compound & system & method & remark & overall barrier including desorption (largest rise from any state to a later one) [eV] \\
\hline
amorphous SiO2 with 4.1 OH per nm² & etch step (*O)2Si(OH)2 + HF(g) + NH3(g) → (*O)SiF(OH)2 + *OH + NH3(g) (HF breaking the Si-O back bond, with NH3 as the proton's relay), at a site where one Si atom starts bonded to O at 1.60, O at 1.63, O at 1.64, O at 1.64 Å, 1.45 nm² cell & ωB97M-V//r²SCAN+rVV10 & r2SCAN+rVV10 missed its lab check on barriers; a better way to the gas may need less; a higher saddle may lie on the way; one patch of a glass that a learned potential made; one site of one small amorphous model; the saddle covers only a later part of the step; the surface is metastable, as it has a lower form & 1.10 \\